Computed values

We ran PBEsol on the copper indium gallium oxide Cu$_{4}$InGa$_{3}$O$_{8}$ [P$\bar{3}$m1] ((10$\bar{1}$0) in-plane biaxial strain of -1%) and found that its c-axis length is 22.78 angstrom, its ρ is 6.382 g/cm^3, its mean distance to the closest neighbouring atom is 1.876 angstrom, its minimum distance from O to its nearest neighbors is 1.820 angstrom, its longest O–neighbour distance in the first coordination sphere is 2.029 angstrom and its ε$_{⊥}$ (normal to the (10$\bar{1}$0) plane) is 0.982 %.
When Li3LaPAs [P3m1] is calculated with r2SCAN, the hole effective mass m$_{h}$* harmonically averaged over directions is 0.400 m0.